First-principles data

ferroelectric orthorhombic HfO2, carbon at the oxygen position neighboring titanium at the hafnium position, charge -1, spin 1/2, on the O site with 3 Hf at a mean 2.10 Å, about C1 symmetry, nucleus: O with 3 Hf at 2.04 to 2.13 Å, 2.92 Å from the atom with the most spin | r²SCAN on HSE06 geometries (remark: this charge is never the stable one; the electron may be partly the host's own; in a test radical the isotropic part was over 25% off the all-electron value) | isotropic ¹⁷O hyperfine coupling a: -8.93 MHz | axial ¹⁷O hyperfine coupling b (A∥ = a + 2b): -2.63 MHz
HfSi2 (space group Cmcm), free-standing 2.43 nm thick (010) film, 16 atomic layers, both faces Si-terminated and cut 2.10 Å above the next Hf layer | r2SCAN | relaxed interlayer spacing (layers 1 and 2 from the top): 2.207 Å | relaxed interlayer spacing (layers 2 and 3 from the top): 0.608 Å | relaxed interlayer spacing (layers 3 and 4 from the top): 1.604 Å